| Compound | Symmetry | System | Theory | Remark | Result | lab value |
|---|---|---|---|---|---|---|
| orthorhombic Ni₄TiHf₂Si₄ | Immm | neutral silicon vacancy (next to 2 Hf, 6 Ni and 1 Ti), 33-atom supercell | HSE06 | - | density of electronic states g(E) within roughly 0.4 eV on either side of the Fermi level 0.310 states/eV per atom | - |
| LiYI4 | P2/m | sheet, 1 layer | rev-vdW-DF2 | - | VBM depth below vacuum 6.5 eV | - |
| LaPd4Ge2 | P42/mnm | (001) surface, 3.9 Å film | PBEsol | - | calculated band gap 0.0 eV | - |
| Zr6BI12 | R-3 | neutral Zr-on-I antisite (3-fold site), 38-atom cell | r2SCAN | - | average displacement of first-nearest-neighbor atoms away from the defect site -0.126 Å; largest host-atom relaxation distance 0.238 Å | - |
| AlGeTe₃ | - | neutral tellurium vacancy in a sheet, 40-atom cell, chemical potentials of the pure elements | PBEsol | - | formation energy E_f 1.0 eV | - |
| C40 CrSi2 | P6222 | (0001) surface, 12.6 Å film | LDA | - | calculated band gap 0.0 eV | bulk CrSi2 (C40, P6222): band gap = 0.35 eV (single crystal) |
| triclinic AuSiAs | P1 | bismuth replacing silicon (site 2 of 2), sublattice concentration 1/12 | vdW-DF-C09 | doubtful: it includes the strain energy of another functional's geometry | energy of substitution 1.3 eV | - |
| tetragonal Cr₄Mo(1 0 1) surface | I4/m | slab thickness = 10.6 Å | r2SCAN+rVV10 | - | E_vac − E_F 4.2 eV | - |
| beta-As2Te3 | R-3m | - | LDA | - | calculated HOMO-LUMO gap 0.180 eV | - |
| Mg2NiGa3 | Cmcm | - | PET-OMat-S (machine-learned potential) | - | lowest zone-center optical phonon frequency (negative if imaginary) 33.40 cm-1 | - |
| cubic PdCo₃ | Pm3̄m | - | MACE-MPA-0 (machine-learned potential) | - | mean atomic volume 12 Å³ per atom | - |
| hexagonal Ni₅Sc | P6/mmm | manganese replacing nickel (6-fold site), dopant: Mn, 10% | PBEsol | - | unit-cell parameter a 4.717 Å; unit cell dimension c 3.905 Å; mean dopant–neighbour distance over the 6 closest atoms 2.382 Å; volume change per atom 1.690 % | - |
| tetragonal PtCo₂FeN | P4/mmm | neutral hydrogen at an interstitial site, 30-atom supercell | r2SCAN | - | largest host-atom relaxation distance 0.022 Å | - |
| Ti4AlSiN2 | P-6m2 | (11-20) surface, 4.4 Å film | HSE12s | - | E_vac − E_F 3.4 eV | - |
| monoclinic Sr₂BaTeS₂ | Cc | - | HSE06 | - | theoretical density 4.263 g/cc; mean nearest-neighbour distance 3.065 Å; unit-cell parameter a 7.842 Å; lattice constant b 13.62 Å; unit cell dimension c 7.806 Å; interaxial angle β in the conventional cell 109.5 deg | - |
| monoclinic GaIn₅P₆ | Pm | - | PET-OMat-S (machine-learned potential) | - | mean atomic volume 25 Å³ per atom | - |
| Cu3Au-type Pt₃Ti | - | ruthenium replacing titanium, sublattice concentration 1/8 | LDA | doubtful | density of electronic states g(E) within roughly 0.4 eV on either side of the Fermi level 0.686 states/eV per atom | - |
| tetragonal GaCa₄P | P4/mmm | aluminum replacing gallium, dopant: Al, 25% | WC | - | density of electronic states g(E) within roughly 0.4 eV on either side of the Fermi level 0.493 states/eV per atom | - |
| triclinic Co₂CuAs₂O₈ | P1̄ | - | HISS | - | net magnetization 0.5 μB per atom | - |
| Sc3PdO | Cmcm | N substituting for O, 1 in 6 | MACE-MPA-0 (machine-learned potential) | - | energy of substitution 2.5 eV | - |
| orthorhombic ordered W₀.₇₅Mo₀.₂₅Si₂ | Cmmm | germanium replacing silicon (next to 1 Mo, 5 Si and 4 W), dopant: Ge, 12.5% | LDA | - | density of electronic states g(E) within roughly 0.4 eV on either side of the Fermi level 0.149 states/eV per atom | - |
| trigonal In₂Zn₃Se₆ | P3m1 | neutral selenium vacancy (next to 4 Zn), 33-atom supercell | HSE06+D3(BJ) | - | calculated widest gap in the density of states around E_F 1.186 eV; calculated HOMO-LUMO gap 0.000 eV | - |
| hexagonal In₃RhIr₂Zr₃ | P6̄2m | - | rMS-RPBEl | doubtful: it includes the strain energy of another functional's geometry | heat of formation -0.7 eV atom⁻¹ | - |
| hexagonal CuSc₆Te₂ | P6̄2m | neutral copper-on-tellurium antisite defect, 27-atom cell, chemical potentials of the pure elements | PET-OMAD-S (machine-learned potential) | - | formation energy E_f 2.9 eV | - |
| Mg6MnGa2 | P-62m | (10-10) surface, 13.9 Å film | LDA | not the ground state | E_vac − E_F 4.0 eV | - |
| orthorhombic Ta₂YN₄ | Cmcm | neutral yttrium vacancy, 42-atom supercell | r2SCAN | - | average displacement of first-nearest-neighbor atoms away from the defect site 0.076 Å; largest host-atom relaxation distance 0.216 Å | - |
| rhombohedral CdMgSeTe(112̄0) surface | R3m | slab thickness = 6.6 Å | r2SCAN | - | surface energy σ 0.4 J m⁻² | - |
| La6GaSb2 | P-62m | (10-10) surface, 22.1 Å film | r2SCAN+D3(BJ)-ATM+SOC | - | density of electronic states g(E) within roughly 0.2 eV on either side of the Fermi level 1.282 states/eV per atom | - |
| orthorhombic Au₄CsRbP₂ | F222 | - | revPBE0 | - | median energy of optical transitions 4.405 eV | - |
| W3MoSe2Te6 | P3m1 | - | LAK | - | calculated widest gap in the density of states around E_F 0.284 eV; calculated HOMO-LUMO gap 0.284 eV | - |
| trigonal NiCo₄Fe(112̄0) surface | P3m1 | slab thickness = 3.7 Å | PBEsol | - | E_vac − E_F 4.5 eV | - |
| tetragonal Pd₂Ti | I4/mmm | gold replacing palladium, sublattice concentration 1/18 | MS2 | doubtful: it includes the strain energy of another functional's geometry | energy of substitution 0.0 eV | - |